r²SCAN gives the iron nickel germanide Fe3Ni6Ge in P21/m, monoclinic an electrons per atom (filled shells, Ge 4p) of 3.2 and a band centre from the Fermi level (filled shells, Ge 4p) of -4.94 eV.
r²SCAN gives Ho2Rh3Sn5 in Cmc21 an electrons per atom (filled shells, Sn 5p) of 2.6 and a band centre from the Fermi level (filled shells, Sn 5p) of -3.20 eV.
r2SCAN+rVV10 gives C9H10ClNO in P-1 an electrons per atom (filled shells, C 2p) of 2.8, a band centre from the valence band top (filled shells, C 2p) of -5.58 eV, an electrons per atom (filled shells, H 1s) of 0.6, a band centre from the valence band top (filled shells, H 1s) of -6.19 eV, an electrons per atom (filled shells, O 2p) of 4.7 and a band centre from the valence band top (filled shells, O 2p) of -3.14 eV.
r²SCAN predicts that intermetallic Ni12ZnIn3 in P4/mmm, tetragonal has an electrons per atom (filled shells, In 5p) of 2.5 and a band centre from the Fermi level (filled shells, In 5p) of -4.06 eV.